Calculated properties

amorphous 3:2:1 indium-gallium-zinc oxide, O atom (bonded to 2 In and 1 Ga; 3.28 Å from the defect) at interstitial H (charge -1; as a hydroxyl; nearest metals Ga at 2.5 Å, In at 2.7 Å, In at 2.9 Å, In at 2.9 Å and In at 3.0 Å) by DFT (r2SCAN) (remark: such values missed their lab check; a learned potential made the glass; it may ionize in a larger cell; metals trap two of the electrons, and in HSE06 such forms are almost never as stable as charge +1; includes a lasting rearrangement of the glass) => ¹⁷O quadrupole coupling C_Q (eQV_zz/h) 4.38 MHz, asymmetry η_Q of the quadrupole coupling tensor 0.53
gas-phase dissociation Fe(CO)3(py)⁺ → Fe(CO)2(py)⁺ + CO, py: pyridine by ωB97M-V//ωB97X-D3(BJ) (remark: not checked against measurements; far from the other functionals; a ground state's spin is unsure) => ΔE of dissociation at 0 K 0.91 eV
wurtzite AlN, substitutional C on the N site paired with substitutional Ti on the Al site, charge +1, spin 1/2, about C3v symmetry, nucleus: N with 1 Ti at 1.92 Å and 3 Al at 1.92 to 1.93 Å, 3.15 Å from the atom with the most spin, mean of 3 alike by hybrid DFT (HSE06) => isotropic ¹⁴N hfcc -0.80 MHz, dipolar hyperfine coupling T of ¹⁴N (A∥ = A_iso + 2T) 0.06 MHz, ¹⁴N quadrupole coupling constant e²qQ/h -0.41 MHz, asymmetry of the EFG tensor 0.21, integrated spin magnetization in the atom's Voronoi volume -0.006 electrons, site-projected net spin of p character (PAW sphere) -0.006 electrons
ordered GeSe0.25S0.75 (P-1), substitutional Au on the Ge site, an ordered alloy, on the 2i site with 2 S + 1 Se neighbours at a mean 2.48 Å by hybrid DFT (HSE06) => lowest stable defect charge state -3 e
diamond-cubic Ge (Fd-3m), Tc substitutional, in its lowest form at each charge by hybrid DFT (HSE06) => lowest eigenvalue of the elastic dipole tensor in charge state 0 (positive for lattice expansion) -0.5 eV, P_2 (q = 0), elastic dipole tensor eigenvalue with P_1 ≤ P_2 ≤ P_3 (positive for expansion) -0.5 eV, highest principal component of the elastic dipole tensor, P_max (charge state 0, positive for expansion of the host) 0.3 eV
gaseous SiF(OMe)3, name: fluorotrimethoxysilane by G0W0@ωB97X-D3(BJ)//ωB97X-D3(BJ) (remark: not checked against measurements) => ionisation energy of occupied level 12, counted from the highest, degenerate levels grouped 22.7 eV, ionisation energy of occupied level 13, counted from the highest, degenerate levels grouped 23.2 eV, ionisation energy of occupied level 14, counted from the highest, degenerate levels grouped 31.4 eV, ionisation energy of occupied level 15, counted from the highest, degenerate levels grouped 32.1 eV, ionisation energy of occupied level 16, counted from the highest, degenerate levels grouped 37.0 eV
corundum-type Ga2O3, substitutional Se on the O site, with the pure elements as reservoirs by r2SCAN with HSE06 band edges (remark: not checked against measurements) => formation energy with the Fermi level at midgap 6.35 eV, stable charge state q at midgap E_F 0.00 e
4H-CSi, substitutional Na on the C site, 4H polytype, hexagonal (h) C site, charge +2, 1 unpaired electron, Na relaxed off the site, like an interstitial beside a vacancy, no free-carrier scattering, 1e20 defects/cm³, averaged over directions by r2SCAN + T-matrix and Boltzmann transport (remark: this method missed its lab check on dopants that give free carriers; the defect's scattering is probably a little low; leaves out scattering by the defect's spin or reorientation; may not be converged in the phonon mesh) => phonon thermal conductivity degradation (T = 300 K) 66 %, 1/κ_defective − 1/κ_pristine at room temperature 4.5 m K/kW